Computed values

r²SCAN predicts that Hg incorporated on the Al sublattice in fluorite-type AuAl$_{2}$ (substitution level 1/16) has a density of states within about 0.4 eV of the Fermi level of 0.288 states/eV per atom.
GGA-PBEsol gives Y$_{3}$PSbAs (C2/m) a density of states within about 0.4 eV of the Fermi level of 0.167 states/eV per atom and an energy of mixing from Y3PSb2 and Y3PAs2 in the P-3m1 structure of 22.72 meV/atom.
HSE gives W substituting for Ta (site 1 of 2) in Ta4SnC2As (P-6m2) (1 in 16) a density of states within about 0.4 eV of the Fermi level of 0.324 states/eV per atom.
HSE gives La2VPt3Si4 (P-4m2) a density of states within about 0.4 eV of the Fermi level of 0.339 states/eV per atom, a spin polarisation near the Fermi level of -5.23 % and a largest spin moment on one atom of 2.369 μB.
revTPSS predicts that Hg incorporated on the In sublattice in Ag$_{5}$InSn (C2/c) (substitution level 1/4) has a density of states within about 0.4 eV of the Fermi level of 0.262 states/eV per atom.
r2SCAN+SOC gives Ag3As2O8 (P-1) a density of states within about 0.4 eV of the Fermi level of 0.318 states/eV per atom.
GGA-PBEsol predicts that vanadium incorporated on the Ti sublattice in TiPdGe (P31m) (substitution level 1/9) has a density of states within about 0.4 eV of the Fermi level of 0.655 states/eV per atom.
HSE predicts that Sn substituting for Al in TaCo2Al (Fm-3m) (1 in 8) has a density of states within about 0.4 eV of the Fermi level of 0.152 states/eV per atom, a spin polarisation near the Fermi level of 60.85 %, a net spin moment of the cell of 17 μB and a largest spin moment on one atom of 1.424 μB.
MGGAC predicts that a neutral Al-on-Fe antisite in WFe4Al (F-43m) (24-atom cell) has a density of states within about 0.4 eV of the Fermi level of 0.592 states/eV per atom, a spin polarisation near the Fermi level of 9.76 %, a net spin moment of the cell of 30.5 μB and a largest spin moment on one atom of 2.480 μB.
HSE predicts that Ru$_{2}$CoNi$_{3}$Al$_{6}$ (P3m1) has a density of states within about 0.4 eV of the Fermi level of 0.364 states/eV per atom.
GGA-PBEsol gives Pd incorporated on the Ag sublattice (14-fold site) in SrAg$_{6}$Sn$_{2}$ (P4/mmm) (substitution level 1/24) a density of states within about 0.4 eV of the Fermi level of 0.315 states/eV per atom.
HSE gives ordered Sn$_{0.6}$Ge$_{0.4}$ (Cm) a density of states within about 0.4 eV of the Fermi level of 0.382 states/eV per atom.
r²SCAN predicts that Mg$_{4}$Au$_{3}$Ga (P4/mmm) has a density of states within about 0.4 eV of the Fermi level of 0.260 states/eV per atom.
GGA-PBEsol predicts that W incorporated on the Zr sublattice in ZrZn$_{3}$ (P6$_{3}$/mmc) (substitution level 1/6) has a density of states within about 0.4 eV of the Fermi level of 0.403 states/eV per atom.
r²SCAN predicts that Ni12Sn3Bi (P4/mmm) has a density of states within about 0.4 eV of the Fermi level of 0.622 states/eV per atom.
r2SCAN+SOC gives MgCuSnS4 (Imma) a density of states within about 0.4 eV of the Fermi level of 0.666 states/eV per atom.